DFT results

PBE+D3(BJ) run on Si2CGe [Cm], neutral Ge vacancy (site 3 of 3), 36-atom cell finished: density of states within about 0.4 eV of the Fermi level = 0.157 states/eV per atom
r2SCAN+D3(BJ) run on trigonal Pt2SSe2Te [#156], neutral vacancy on the Pt sublattice (next to 3 S and 3 Te), supercell of 24 atoms finished: density of states within about 0.4 eV of the Fermi level = 0.371 states/eV per atom
PBE run on hexagonal NbMoS4 [#187], neutral Nb antisite on the Mo site, supercell of 24 atoms (remark: doubtful) finished: density of states within about 0.4 eV of the Fermi level = 0.476 states/eV per atom
PBEsol run on beta-SrSi2 [I41/amd] finished: density of states within about 0.4 eV of the Fermi level = 0.291 states/eV per atom
PBEsol run on YTh [P4/mmm] finished: density of states within about 0.4 eV of the Fermi level = 1.396 states/eV per atom, Young's modulus (Hill average) = 81.33 GPa
r2SCAN run on monoclinic Nb2WVO8 [#10], F substitutional on O (next to 1 Nb and 2 V), doped with 12.5% fluorine (remark: doubtful: the cell's symmetry or starting geometry may have kept it from a lower structure) finished: density of states within about 0.4 eV of the Fermi level = 0.364 states/eV per atom, spin polarisation near the Fermi level = 30.44 %, net spin moment of the cell = 1.32 μB, largest spin moment on one atom = 1.350 μB
r2SCAN run on monoclinic Mn2FeCo2Ni7 [#6] finished: density of states within about 0.4 eV of the Fermi level = 0.590 states/eV per atom, spin polarisation near the Fermi level = -44.76 %, largest spin moment on one atom = 3.519 μB, energy of mixing from Mn3Co2Ni7 and Fe3Co2Ni7 in the P2/m structure = 2.227 meV/atom
LDA run on rock-salt LaSe [Fm-3m], neutral La vacancy, 32-atom cell finished: density of states within about 0.4 eV of the Fermi level = 0.528 states/eV per atom
vdW-DF-cx run on vacancy-ordered double perovskite Rb2WCl6, neutral W self-interstitial, supercell of 36 atoms (remark: doubtful: the average over energy may be far from the value at the Fermi level itself, and can even change the other way) finished: density of states within about 0.4 eV of the Fermi level = 0.717 states/eV per atom
PBE run on monoclinic IrNiSi4 [#12] finished: density of states within about 0.4 eV of the Fermi level = 0.235 states/eV per atom
PBEsol run on tetragonal TiNbO4 [#119] (remark: doubtful) finished: density of states within about 0.4 eV of the Fermi level = 0.520 states/eV per atom, spin polarisation near the Fermi level = 50.59 %
PBE run on monoclinic Hf3Zr2N5 [#12], Ta substitutional on Zr, 1 of 6 replaced finished: density of states within about 0.4 eV of the Fermi level = 0.329 states/eV per atom